DFT results

When Ba₂LuO₆V in Fm3̄m is calculated with PET-OMAD-S (machine-learned potential), the GH is 59.53 GPa, the Hill-averaged Young's modulus is 157.1 GPa, the C11 is 238.5 GPa, the C12 is 98.50 GPa, the C44 is 53.43 GPa and the Poisson's ratio (Hill) is 0.320.
We ran r²SCAN on Zn2Sn2Bi2PAs in P1 and found that its GH is 27.66 GPa, its Hill-averaged Young's modulus is 70.28 GPa, its highest Γ-point phonon frequency of the simulation cell is 319.5 cm^-1, its energy relative to the composition-weighted average of Zn₂Sn₂P₃As and Zn₂Sn₂Bi₃As in their C2 forms is 15.91 meV per atom, its Poisson's ratio (Hill) is 0.271 and its polycrystalline longitudinal elastic wave velocity vl is 3.695 km/s.